Rh on the Sn site (Rh<sub>Sn</sub>) in tetragonal rutile SnO<sub>2</sub> (charge +1, spin 1, about D2h symmetry, nucleus: Sn with 6 O at 2.06 to 2.08 Å, 5.87 Å from the atom with the most spin, mean of 4 alike) was studied in HSE (remark: the isotropic part lacks core polarization), where its principal ¹¹⁹Sn hyperfine coupling constant of smallest magnitude equals 3.79 MHz, its A(¹¹⁹Sn) principal value (middle in magnitude) equals 4.88 MHz and its largest-magnitude principal value of the ¹¹⁹Sn hyperfine tensor equals 4.89 MHz.